First-principles data

A15 Mo3Sn (Pm-3n), r2SCAN structure
functional: r2SCAN+SOC
ρ₀λ figure of merit in the constant-mean-free-path approximation: 10.0 ×10⁻¹⁶ Ω m²

SrCd (Pm-3m), r2SCAN structure
functional: PBEsol
ρ₀λ figure of merit in the constant-mean-free-path approximation: 15.0 ×10⁻¹⁶ Ω m²

tetragonal Ti₂ReB₂ (P4/mbm), r2SCAN-relaxed structure
functional: LAK
ρ₀λ product along a (constant mean free path approximation): 29.2 ×10⁻¹⁶ Ω m²
ρ₀λ product along c (constant mean free path approximation): 10.9 ×10⁻¹⁶ Ω m²
ratio λ/⟨σ⟩ of mean free path to direction-averaged conductivity (constant λ): 18.8 ×10⁻¹⁶ Ω m²

hexagonal ZrIr₃B₄ (P6₃/m), r2SCAN-relaxed structure
functional: r2SCAN
ρ₀λ product along a (constant mean free path approximation): 28.4 ×10⁻¹⁶ Ω m²
ρ₀λ product along c (constant mean free path approximation): 11.5 ×10⁻¹⁶ Ω m²
ratio λ/⟨σ⟩ of mean free path to direction-averaged conductivity (constant λ): 19.0 ×10⁻¹⁶ Ω m²

BaPdSn3 (I4mm), r2SCAN structure
functional: r2SCAN+SOC
ρ₀λ product along a (constant mean free path approximation): 18.6 ×10⁻¹⁶ Ω m²
ρ₀λ product along c (constant mean free path approximation): 26.1 ×10⁻¹⁶ Ω m²
ratio λ/⟨σ⟩ of mean free path to direction-averaged conductivity (constant λ): 20.6 ×10⁻¹⁶ Ω m²

cubic Laves phase SrPd₂, r2SCAN-relaxed structure
functional: PBEsol
ρ₀λ figure of merit in the constant-mean-free-path approximation: 23.8 ×10⁻¹⁶ Ω m²

tetragonal ZrGa (I4₁/amd), r2SCAN-relaxed structure
functional: r2SCAN+SOC
ρ₀λ product along a (constant mean free path approximation): 15.5 ×10⁻¹⁶ Ω m²
ρ₀λ product along c (constant mean free path approximation): 43.5 ×10⁻¹⁶ Ω m²
ratio λ/⟨σ⟩ of mean free path to direction-averaged conductivity (constant λ): 19.7 ×10⁻¹⁶ Ω m²

ullmannite-type PdSbS, r2SCAN-relaxed structure
functional: HSE06
ρ₀λ figure of merit in the constant-mean-free-path approximation: 38.7 ×10⁻¹⁶ Ω m²

LuNiAl2 (Cmcm), r2SCAN structure, axes a < c < b
functional: r2SCAN+SOC
ρ₀λ product along a (constant mean free path approximation): 11.6 ×10⁻¹⁶ Ω m²
ρ₀λ product along b (constant mean free path approximation): 18.5 ×10⁻¹⁶ Ω m²
ρ₀λ product along c (constant mean free path approximation): 25.9 ×10⁻¹⁶ Ω m²
ratio λ/⟨σ⟩ of mean free path to direction-averaged conductivity (constant λ): 16.8 ×10⁻¹⁶ Ω m²

hexagonal Re₂C (P6₃/mmc), r2SCAN-relaxed structure
functional: r2SCAN+SOC
ρ₀λ product along a (constant mean free path approximation): 16.1 ×10⁻¹⁶ Ω m²
ρ₀λ product along c (constant mean free path approximation): 6.90 ×10⁻¹⁶ Ω m²
ratio λ/⟨σ⟩ of mean free path to direction-averaged conductivity (constant λ): 11.1 ×10⁻¹⁶ Ω m²

1T-titanium diselenide (P-3m1), r2SCAN-relaxed structure
functional: r2SCAN+SOC
remark: without dispersion, so weakly bound layers or chains may lie too far apart; it has a gap, or nearly one, in some functional, so may be no metal; the lattice has imaginary phonons at 295 K in one or more functionals
ρ₀λ product along a (constant mean free path approximation): 66.2 ×10⁻¹⁶ Ω m²
ρ₀λ product along c (constant mean free path approximation): 394 ×10⁻¹⁶ Ω m²
ratio λ/⟨σ⟩ of mean free path to direction-averaged conductivity (constant λ): 91.6 ×10⁻¹⁶ Ω m²

ScRhSi (Pnma), r2SCAN structure, axes b < a < c
functional: LAK
ρ₀λ product along a (constant mean free path approximation): 36.0 ×10⁻¹⁶ Ω m²
ρ₀λ product along b (constant mean free path approximation): 19.1 ×10⁻¹⁶ Ω m²
ρ₀λ product along c (constant mean free path approximation): 27.4 ×10⁻¹⁶ Ω m²
ratio λ/⟨σ⟩ of mean free path to direction-averaged conductivity (constant λ): 25.7 ×10⁻¹⁶ Ω m²

spinel CuRh₂S₄ (Fd-3m), r2SCAN-relaxed structure
functional: r2SCAN+SOC
ρ₀λ figure of merit in the constant-mean-free-path approximation: 29.3 ×10⁻¹⁶ Ω m²

tetragonal CaPt₂Ge₂ (P4/nmm)
functional: TASK
remark: not checked against measurements; the lattice has imaginary phonons at 295 K in one or more functionals
ρ₀λ product along a (constant mean free path approximation): 9.71 ×10⁻¹⁶ Ω m²
ρ₀λ product along c (constant mean free path approximation): 90.2 ×10⁻¹⁶ Ω m²
directionally averaged resistivity–mean free path product, constant-λ approximation: 13.8 ×10⁻¹⁶ Ω m²

L12 Pt₃Zn (Pm-3m), r2SCAN-relaxed structure
functional: r2SCAN
ρ₀λ figure of merit in the constant-mean-free-path approximation: 6.69 ×10⁻¹⁶ Ω m²

hexagonal Ni₂SbTe₂ (P6₃/mmc), r2SCAN-relaxed structure
functional: HSE06
remark: without dispersion, so weakly bound layers or chains may lie too far apart
ρ₀λ product along a (constant mean free path approximation): 16.5 ×10⁻¹⁶ Ω m²
ρ₀λ product along c (constant mean free path approximation): 79.1 ×10⁻¹⁶ Ω m²
ratio λ/⟨σ⟩ of mean free path to direction-averaged conductivity (constant λ): 22.4 ×10⁻¹⁶ Ω m²

orthorhombic Lu₂Pt (Pnma), r2SCAN-relaxed structure, b < a < c
functional: PBEsol
ρ₀λ product along a (constant mean free path approximation): 40.0 ×10⁻¹⁶ Ω m²
ρ₀λ product along b (constant mean free path approximation): 14.6 ×10⁻¹⁶ Ω m²
ρ₀λ product along c (constant mean free path approximation): 22.6 ×10⁻¹⁶ Ω m²
ratio λ/⟨σ⟩ of mean free path to direction-averaged conductivity (constant λ): 21.8 ×10⁻¹⁶ Ω m²

Heusler YAu₂In, r2SCAN-relaxed structure
functional: r2SCAN
ρ₀λ figure of merit in the constant-mean-free-path approximation: 11.6 ×10⁻¹⁶ Ω m²

rock-salt tin arsenide
functional: TASK
remark: not checked against measurements
ρ₀λ figure of merit in the constant-mean-free-path approximation: 9.79 ×10⁻¹⁶ Ω m²

orthorhombic NbNiAs₂ (Pnma), r2SCAN-relaxed structure, b < a < c
functional: r2SCAN
ρ₀λ product along a (constant mean free path approximation): 23.5 ×10⁻¹⁶ Ω m²
ρ₀λ product along b (constant mean free path approximation): 21.6 ×10⁻¹⁶ Ω m²
ρ₀λ product along c (constant mean free path approximation): 30.2 ×10⁻¹⁶ Ω m²
ratio λ/⟨σ⟩ of mean free path to direction-averaged conductivity (constant λ): 24.6 ×10⁻¹⁶ Ω m²

CrB-type vanadium monoboride (Cmcm), r2SCAN-relaxed structure, c < a < b
functional: r2SCAN
ρ₀λ product along a (constant mean free path approximation): 18.0 ×10⁻¹⁶ Ω m²
ρ₀λ product along b (constant mean free path approximation): 11.9 ×10⁻¹⁶ Ω m²
ρ₀λ product along c (constant mean free path approximation): 11.8 ×10⁻¹⁶ Ω m²
ratio λ/⟨σ⟩ of mean free path to direction-averaged conductivity (constant λ): 13.4 ×10⁻¹⁶ Ω m²

Mg2Ni3Si (R-3m)
functional: r2SCAN
remark: not checked against measurements
ρ₀λ product along a (constant mean free path approximation): 27.8 ×10⁻¹⁶ Ω m²
ρ₀λ product along c (constant mean free path approximation): 8.89 ×10⁻¹⁶ Ω m²
directionally averaged resistivity–mean free path product, constant-λ approximation: 16.3 ×10⁻¹⁶ Ω m²

TiSi2-type titanium digermanide, cell axes in order of increasing length a, b, c
functional: HSE06
remark: not checked against measurements
ρ₀λ product along a (constant mean free path approximation): 13.4 ×10⁻¹⁶ Ω m²
ρ₀λ product along b (constant mean free path approximation): 15.3 ×10⁻¹⁶ Ω m²
ρ₀λ product along c (constant mean free path approximation): 15.4 ×10⁻¹⁶ Ω m²
directionally averaged resistivity–mean free path product, constant-λ approximation: 14.6 ×10⁻¹⁶ Ω m²

BaAg (Pnma), r2SCAN structure, axes b < c < a
functional: PBEsol
ρ₀λ product along a (constant mean free path approximation): 30.3 ×10⁻¹⁶ Ω m²
ρ₀λ product along b (constant mean free path approximation): 23.8 ×10⁻¹⁶ Ω m²
ρ₀λ product along c (constant mean free path approximation): 30.2 ×10⁻¹⁶ Ω m²
ratio λ/⟨σ⟩ of mean free path to direction-averaged conductivity (constant λ): 27.7 ×10⁻¹⁶ Ω m²